[LDA] platinum digermanide(001) [Pnnm], 7.3 Å thick (remark: doubtful: it includes the strain energy of another functional's geometry): surface energy σ = 1.37 J m-2
[PET-OMAD-S (machine-learned potential)] AgCu2Sn2(100) [C2/m], 11.6 Å thick: surface energy σ = 0.81 J m-2
[WC] TiPdSi2 [P21/m], (010) surface, 7.1 Å film (remark: doubtful: it includes the strain energy of another functional's geometry): surface energy σ = 1.57 J m-2
[PBE] PbGeSSe(100) [Pmn21], 8.0 Å thick: surface energy σ = 0.21 J m-2